DFT-PBEsol run on rhombohedral Al4Zr3C6 (R-3m) finished: cell length a = 3.326 Å, c = 48.92 Å